DFT results

bare Cu(111) surface, (cyclopentadienyl)tris(dimethylamido)hafnium adsorbed on a full inhibitor layer of pyridine (bound by pyridine → C5H4N* + ½ H2; 4.7 per nm²), less one molecule per cell,, surface cell area 1.48 nm²; r2SCAN+rVV10; shortest adsorbate–surface H–Cu distance (H of the adsorbate, Cu of the surface) 2.80 angstrom; z(Hf, precursor) − z(top heavy atom, undisturbed layer) 2.1 angstrom; net charge of the adsorbed molecule by Bader charge analysis -0.02 e